First-principles data

Task: estimate the r2SCAN+rVV10 result for LiZnCl3 (Cmc2_1).
Answer: calculated density 2.79 g/cm3, energy relative to competing phases 8 meV atom⁻¹ and cohesive energy 3.15 eV atom⁻¹

Experimentally, UO3 (Pm-3m) has a density of 6.7 g/cm³ (δ, cubic).
Q: What does r2SCAN meta-GGA give for ReO3-type UO3?
A: The calculated density is 6.69 g/cm3 and the cohesive energy is 6.72 eV atom⁻¹.

Task: estimate the r2SCAN meta-GGA result for Pd5SnSi (P4/mmm).
Answer: calculated density 10.29 g/cm3, energy relative to competing phases -33 meV atom⁻¹, cohesive energy 4.67 eV atom⁻¹ and density of states at the Fermi level 0.15 per eV per atom

Q: What does r2SCAN+U give for SrCo4O8 (C2/m)?
A: The calculated density is 4.68 g/cm3 and the energy relative to competing phases is 29 meV atom⁻¹.

Q: What does r2SCAN meta-GGA give for Ba5Nb4O15 (P-3m1)?
A: The calculated density is 6.24 g/cm3, the energy relative to competing phases is -42 meV atom⁻¹ and the cohesive energy is 6.48 eV atom⁻¹.

Q: What does r2SCAN meta-GGA give for Cd5(BO3)3F (Cm)?
A: The calculated density is 5.82 g/cm3, the energy relative to competing phases is -5 meV atom⁻¹ and the cohesive energy is 4.77 eV atom⁻¹.

Task: estimate the DFT (PBE) result for NiMnFe2O6 (R3).
Answer: calculated density 5.44 g/cm3, energy relative to competing phases 42 meV atom⁻¹ and cohesive energy 4.99 eV atom⁻¹

When Li2BeSiO4 (liberite, Pc) is measured, the density is 2.69 g/cm³ (measured specific gravity).
Q: What does r2SCAN meta-GGA give for Li2BeSiO4 (C222_1)?
A: The calculated density is 2.65 g/cm3, the energy relative to competing phases is 7 meV atom⁻¹ and the cohesive energy is 5.70 eV atom⁻¹.

Q: What does DFT (PBE) give for Tl3Ag5Se4 (Pm)?
A: The calculated density is 7.89 g/cm3, the energy relative to competing phases is 17 meV atom⁻¹ and the cohesive energy is 2.62 eV atom⁻¹.

Q: What does r2SCAN meta-GGA give for KMo4S8 (P-6m2)?
A: The calculated density is 3.75 g/cm3, the cohesive energy is 4.62 eV atom⁻¹ and the density of states at the Fermi level is 0.38 per eV per atom.

Task: estimate the r2SCAN+D4 result for POF2 (P21).
Answer: calculated density 2.41 g/cm3 and energy relative to competing phases 54 meV atom⁻¹

Task: estimate the r2SCAN+U+rVV10 result for MnBrCl (Pmn21).
Answer: calculated density 3.88 g/cm3

Task: estimate the r2SCAN+rVV10 result for TlIr2Te2Cl3 (Cmcm).
Answer: calculated density 8.00 g/cm3, energy relative to competing phases 71 meV atom⁻¹ and cohesive energy 3.94 eV atom⁻¹

Task: estimate the r2SCAN+U result for NiFeF6 (P2_1/c).
Answer: calculated density 4.12 g/cm3 and energy relative to competing phases 21 meV atom⁻¹

Q: What does DFT (PBEsol) give for AlVO4 (P-1)?
A: The calculated density is 3.31 g/cm3.

Q: What does r2SCAN meta-GGA give for Ce3Cu3Ge2Si (P-62m)?
A: The calculated density is 6.95 g/cm3, the energy relative to competing phases is 22 meV atom⁻¹, the cohesive energy is 4.66 eV atom⁻¹ and the density of states at the Fermi level is 0.64 per eV per atom.

Task: estimate the r2SCAN meta-GGA result for La2Be3N2 (Cmmm).
Answer: calculated density 5.09 g/cm3, cohesive energy 5.00 eV atom⁻¹ and density of states at the Fermi level 0.44 per eV per atom

Q: What does r2SCAN+rVV10 give for TlLaF4 (I4_1/amd)?
A: The calculated density is 6.47 g/cm3, the energy relative to competing phases is 77 meV atom⁻¹ and the cohesive energy is 5.28 eV atom⁻¹.

Q: What does DFT (PBE) give for filled skutterudite BaFe4P12?
A: The calculated density is 4.97 g/cm3, the energy relative to competing phases is 57 meV atom⁻¹, the cohesive energy is 4.25 eV atom⁻¹ and the density of states at the Fermi level is 0.47 per eV per atom.

Task: estimate the r2SCAN+rVV10 result for KLi4BaSb3 (P4/mmm).
Answer: calculated density 4.16 g/cm3, energy relative to competing phases 58 meV atom⁻¹ and cohesive energy 2.79 eV atom⁻¹

Q: What does DFT (PBE) give for GdPtSi (Pnma)?
A: The calculated density is 10.96 g/cm3, the energy relative to competing phases is -85 meV atom⁻¹, the cohesive energy is 5.75 eV atom⁻¹ and the density of states at the Fermi level is 0.49 per eV per atom.

Q: What does r2SCAN+rVV10 give for LiInI2 (I4/mcm)?
A: The calculated density is 4.84 g/cm3, the energy relative to competing phases is 26 meV atom⁻¹ and the cohesive energy is 2.71 eV atom⁻¹.

Q: What does r2SCAN meta-GGA give for Li2FeBr4 (Cmmm)?
A: The calculated density is 3.99 g/cm3, the energy relative to competing phases is 7 meV atom⁻¹ and the cohesive energy is 3.17 eV atom⁻¹.

Q: What does r2SCAN meta-GGA give for Li3CaMg2N3 (P6_3/mmc)?
A: The calculated density is 2.55 g/cm3, the energy relative to competing phases is 59 meV atom⁻¹ and the cohesive energy is 3.45 eV atom⁻¹.